DFT results

## gallium nitride, Ca–Ca defect pair (CaGa–CaGa), charge -1, spin 1/2, about Cs symmetry, nucleus: Ga with 4 N at 1.91 to 1.94 Å, 1.91 Å from the atom with the most spin, mean of 2 alike
PBEsol on HSE06 geometries results
remark: the isotropic part lacks core polarization
Fermi contact term for ⁶⁹Ga: -72.6 MHz
anisotropic part (A∥ − a_iso)/2 of the ⁶⁹Ga hyperfine interaction: -2.14 MHz